Computed values

Formula & Symmetry & Case & Functional & Remark & Result \\
\hline
InHf4C3 & #194 & - & r²SCAN & doubtful: two programs disagree under PBEsol & Im(ñ) at 589 nm 2.786 \\
Ga2Co4TaMg & #123 & - & PBEsol & doubtful: two programs disagree under PBEsol & Im(ñ) at 589 nm 2.921; Im(ñ) at 193 nm 1.897 \\
Ni2PdPt2Co3 & #47 & uniaxially strained by +2.4% along [001] & r²SCAN & doubtful: two programs disagree under PBEsol & Im(ñ) at 589 nm 4.549 \\
LuYN2 & #164 & at 4 gigapascals & HSE06 & doubtful & Im(ñ) at 589 nm 0.956 \\